DFT results

| Crystal | Space group | Case | Theory | Remark | ⁹¹Zr quadrupole coupling constant CQ [MHz] |
|---|---|---|---|---|---|
| monoclinic ZrO2 | P21/c | Cu on Zr's site, charge 0, spin 1/2, about C1 symmetry, nucleus: Zr with 7 O at 2.05 to 2.28 Å, 2.11 Å from the atom with the most spin | PBEsol on HSE06 geometries | not checked against measurements | -20.8 |